DFT results

- tetragonal Cd2Rh (space group P4/mmm, no. 123): DFT (PBEsol) phonon-limited electrical resistivity at room temperature in the lowest-resistivity direction 4.60 μΩ cm, ratio of the largest to the smallest principal resistivity 1.98, phonon-limited electrical resistivity at 77 K from the Ziman formula 1.09 μΩ cm, phonon-limited (1/ρ)(dρ/dT) at room temperature 0.35 % per K, Drude transport lifetime τ_tr at room temperature 30.8 fs, ħω_p (PBEsol) 5.37 eV